compound  space group  functional  remark  mixing energy relative to Ni$_3$Sn$_4$ and Pd$_3$Sn$_4$ in the C2/m structure [meV per atom]
NiPd2Sn4  P1  HSE06  doubtful: it includes the strain energy of another functional's geometry  12.65